one Zr atom on free-standing monolayer 1H-MoSe2 with O in place of one Se of the upper face, at the transition state for passing through | r²SCAN+rVV10 (remark: the top is a crossing of two electronic states; the highest hop lies on one face, not in the crossing) | deformation energy of the sheet: 1.01 eV